DFT results

When Ga2SeS2 (space group Imm2) is calculated with DFT-PBE, the density is 3.93 g/cm^3 and the crystal binding energy relative to isolated atoms is 3.43 eV atom⁻¹.